First-principles data

| Crystal | Space group | System | Method | Remark | Result | measured |
|---|---|---|---|---|---|---|
| ordered ZnS0.6Se0.2Te0.2 | R3m | +3% biaxial strain in the (10-10) plane, other dimensions held | r2SCAN | - | average nearest-neighbour interatomic distance 2.422 Å; shortest bond length from Se to its first coordination sphere 2.470 Å; largest Se–ligand distance in the first coordination shell 2.515 Å | - |
| ordered Mg0.6Zn0.4O | I4/mmm | +3.6% shear strain between [001] and [100] | PBEsol | - | theoretical band gap 2.1 eV | - |
| Mg4SeTe3 | I-42m | -0.8% biaxial strain in the (001) plane | HSE06 | - | theoretical band gap 3.1 eV | - |
| CsMgAgSe2 | Cmme | - | optPBE-vdW | - | hole eff. mass (directional harmonic avg.) 0.832 m_e; G_H 9.30 GPa; Hill-averaged Young's modulus 24.11 GPa; ν (Hill average) 0.297; longitudinal sound speed in the polycrystalline material 2.671 km s⁻¹ | - |
| Sn4S5 | I4/m | +1.2% biaxial strain in the (110) plane | LDA | - | atomic volume 24 A^3/atom | - |
| ordered Cd0.75Mg0.25O | Pmmm | - | HSE06 | - | theoretical band gap 1.3 eV | - |
| AgGaO2 | I-42d | +1.2% uniaxial strain along [110] | optB88-vdW | doubtful: the gap is so narrow that the bands may be crossed or inverted | theoretical lowest direct bandgap 0.195 eV | unstrained AgGaO2 (β, Pna21): band gap = 2.1 eV |
| Mg4SnGe3N8 | P1 | - | r2SCAN | - | static k value 9 | - |
| ordered HgS0.75Te0.25 | Cm | - | Stillinger-Weber (force field) | without LO-TO splitting | highest-frequency Γ mode without LO–TO splitting 340 cm^-1 | - |
| B5P3Sb2 | R3m | +1% biaxial strain in the (0001) plane | HSEsol | - | theoretical lowest direct bandgap 1.733 eV | - |
| PtAu5 | C2/m | at 12 GPa | PET-MAD-S 1.6 (machine-learned potential) | without LO-TO splitting | highest-frequency Γ mode without LO–TO splitting 179 cm^-1 | - |
| Zr5Zn | P4/mmm | - | HISS | - | atomic volume 22 A^3/atom | - |
| Al4Se3Po2 | C2/m | - | LDA | - | theoretical band gap 0.0 eV | - |
| IrCo2GeSi2 | P4mm | - | LDA | doubtful: it includes the strain energy of another functional's geometry | formation energy per atom -0.4 eV/atom | - |
| Cs2NbOCl5 | I4mm | - | r2SCAN | - | theoretical band gap 2.5 eV | - |
| Mg2NiAg | Fm-3m | on the lattice of Mg2PtAg | PBEsol | - | density of states N(E) averaged over approximately E_F ± 0.2 eV 0.446 states/eV per atom; average electron speed at the Fermi level 7.742 10⁵ m/s; maximum local spin moment 0.000 μ_B | - |